a symmetry test for polarity (on r²SCAN's structure) run on orthorhombic F3 Y1 in Cmcm, no. 63 finished: intrinsic coercive electric field Ec = 0.0 MV/cm
r²SCAN, from the optical spectrum run on MgPd2In2 in P-3m1 finished: plasma frequency of the conduction electrons = 6.58 eV
r²SCAN with independent particles and HSE06's gap, at long wavelengths run on orthorhombic Ge2 N2 O1 in Cmc2_1, no. 36 finished: static birefringence Δn (IPA) = 0.091, independent-particle refractive index in the long-wavelength limit = 1.89 [expt.: Ge2 N2 O1 (phase not stated): refractive index = 1.8 (film, GeO2 layer nitrided by long ammonia anneal)]
r²SCAN, from the optical spectrum run on rhombohedral Mg2 Pt2 Sb1 Sn1 in R3m, no. 160 finished: plasma frequency of the conduction electrons = 6.21 eV
PBEsol, harmonic run on tetragonal Bi1 Hg3 Sr1 in I4mm, no. 107 finished: PBEsol frequency of the lowest zone-center optical mode (imaginary given as negative) = -16 cm⁻¹, ω_max(Γ) (PBEsol, no NAC) = 121 cm⁻¹, min ωph(q) over cell-doubling q (PBEsol, < 0 if imaginary) = -17 cm⁻¹, largest imaginary phonon frequency from PBEsol (shown as negative, 0 if none) = -17 cm⁻¹, highest phonon frequency calculated with PBEsol = 133 cm⁻¹
HSE06 run on orthorhombic S4 Se1 Zn5 in Imm2, no. 44 finished: volume per atom = 20.6 Å3/atom
r²SCAN+rVV10 run on tetragonal H5 K2 Pd1 in P4/mmm, no. 123 finished: volume per atom = 15.3 Å3/atom
r²SCAN+rVV10 run on trigonal Cl1 Ge1 Zn1 in P-3m1, no. 164 finished: magnetic moment per atom = 0.00 μB/atom
r²SCAN+rVV10 run on tetragonal Au2 Sc1 Sn2 Y1 in P-4m2, no. 115 finished: volume per atom = 23.5 Å3/atom
perturbation theory for the dielectric response (r²SCAN) run on trigonal Ag2 Ba1 S2 in P-3m1, no. 164 finished: clamped-ion dielectric constant ε∞ for polaron modeling = 6.48
r2SCAN run on NaCu4S4 in P-3m1 finished: ρ = 4.46 g/cm3, energy above the convex hull of competing phases = 8 meV/atom, atomization energy per atom = 3.64 eV per atom, total DOS at the Fermi energy = 0.24 per eV per atom
r2SCAN run on cubic Ba2 Hf1 O6 Zr1 in Fm-3m, no. 225 finished: high-frequency relative permittivity = 4.41, min ω_opt(Γ) = 43 cm⁻¹, maximum zone-center phonon frequency with LO-TO splitting = 808 cm⁻¹, average polar-mode frequency ⟨ω⟩ = 139 cm⁻¹